Calculated properties

With r²SCAN, we obtain for Rb2TeCl2F4 in P-1 an atomic volume of 24.5 Å³/atom. Calculations on rhombohedral CsHfTe$_2$ in R-3m with r2SCAN+rVV10 yield an atomic volume of 33.5 Å³/atom. With r2SCAN+rVV10, we obtain for tetragonal NaSr$_2$BiTe in P4/nmm an atomic volume of 34.9 Å³/atom. With r²SCAN, we obtain for Hf4AsN4Te in P-6m2 an atomic volume of 15.8 Å³/atom.